DFT results

MACE-MPA-0 (machine-learned potential) gives monoclinic Al3Au3Se5S in Cm a G_VRH of 19.91 GPa, a Hill-averaged Young's modulus of 54.07 GPa, an ω_max(Γ) of the simulation cell of 369.9 cm^-1, a mixing enthalpy with respect to R-3m AuAlS2 and R-3m AuAlSe2 of 3.651 meV per atom, a Voigt-Reuss-Hill Poisson ratio ν_VRH of 0.358 and a longitudinal wave velocity of the polycrystalline aggregate of 3.678 km/s.

DFT-PBEsol predicts that a neutral phosphorus vacancy in monoclinic ScBa2P2 in C2/c (30-atom supercell, referenced to the pure elements) has a formation energy of 3.81 eV.